According to r²SCAN, the SnGeSi4 (010) surface in Imm2, #44 (8.1 Å layer with hydrogen surface passivation) (remark: doubtful: it includes the strain energy of another functional's geometry) has a surface formation energy with respect to the bulk and H2 molecules of 0.184 J m-2.

According to PBEsol, the hexagonal-diamond Ge (11-20) surface in P63/mmc, #194 (4.1 Å layer with hydrogen surface passivation) (remark: doubtful: it includes the strain energy of another functional's geometry) has a surface formation energy with respect to the bulk and H2 molecules of 0.293 J m-2.